Simulation summary

[HSE06] C2H8MnN2O4Te2 in P21/c, at 8 GPa: effective mass of electrons = 0.63 m0
[SevenNet-0 (machine-learned potential)] Mn4CrSi3 in #140: wavenumber of the lowest-lying optical phonon at the Brillouin zone centre (negative if imaginary) = 75.28 cm⁻¹
[r2SCAN] RbNiO6I in #149, at 6 GPa (remark: doubtful: two programs disagree under PBEsol): median optical transition energy E_med = 4.577 eV
[AM05] Al3BiTe2 in #139, using the In3BiTe2 cell parameters: mean density of states in a window of roughly ±0.2 eV centred on E_F = 0.416 states/eV per atom